Computed values

Task: estimate the rev-vdW-DF2 result for CH3 adsorbed on Si-terminated MnP-type RhSi(011) (axes b < a < c) precovered with 4.4 CH2CHCH2 per nm² (1.58 nm² surface supercell) (remark: the layer rearranges into a higher form than its reference, and a lower one may exist).
Answer: net charge of the adsorbed species by Bader analysis -0.65 e, ΔΦ (after minus before adsorption) 0.04 eV and highest unscaled harmonic adsorbate frequency ω_max 3022 cm^-1

Q: What does rev-vdW-DF2 give for an adsorbed H atom on the Si-terminated tetragonal WSi2(112) surface precovered with 7.2 Si atoms/nm² (1.24 nm² surface supercell) (remark: the surface itself rearranges; an adsorbed state may be short-lived)?
A: The net charge of the adsorbed species by Bader analysis is -0.61 e, the ΔΦ (after minus before adsorption) is -0.15 eV and the highest unscaled harmonic adsorbate frequency ω_max is 2063 cm^-1.

Task: estimate the rev-vdW-DF2 result for adsorbed CH2C(O)CHC(CH)O on Ir(100).
Answer: net charge of the adsorbed species by Bader analysis -0.95 e, Δφ on adsorption at 1.19 nm² per adsorbate -0.66 eV and highest unscaled harmonic adsorbate frequency ω_max 3084 cm^-1

Task: estimate the rev-vdW-DF2 result for Al(CH2CHCH2)(N(CH3)2) on NiAl(100) terminated by aluminum.
Answer: net charge of the adsorbed species by Bader analysis -1.35 e, Δφ on adsorption at 1.0 nm² per adsorbate -0.37 eV and highest unscaled harmonic adsorbate frequency ω_max 2995 cm^-1

Task: estimate the rev-vdW-DF2 result for Hf(CH3NCH2) adsorbed on Si-terminated HfSi(210) (axes b < c < a).
Answer: net charge of the adsorbed species by Bader analysis 0.32 e, Δφ on adsorption at 1.07 nm² per adsorbate -0.43 eV and highest unscaled harmonic adsorbate frequency ω_max 2997 cm^-1

Q: What does r2SCAN+rVV10 give for cyclopentadienyl tris(dimethylamino)hafnium on the clean Al(111) surface (molecular adsorbate, areal density 0.91 nm⁻²) (remark: some Bader basins are ill defined)?
A: The net charge of the adsorbed species by Bader partitioning is -0.21 e.

Task: estimate the rev-vdW-DF2 result for HCOOH on Cp-precovered Ru(0001) (1.3 Cp/nm²) (1.59 nm² surface supercell).
Answer: net charge of the adsorbed species by Bader analysis -0.11 e, ΔΦ (after minus before adsorption) -0.28 eV and highest unscaled harmonic adsorbate frequency ω_max 2982 cm^-1

Task: estimate the rev-vdW-DF2 result for SiH3Cl on the Si-terminated TiSi2(111) slab (Strukturbericht C54, initial I adatom density 5.9 per nm²) (1.36 nm² surface supercell) (remark: the layer has a lower arrangement that the search missed).
Answer: net charge of the adsorbed species by Bader analysis -0.03 e, ΔΦ (after minus before adsorption) 0.13 eV and highest unscaled harmonic adsorbate frequency ω_max 2197 cm^-1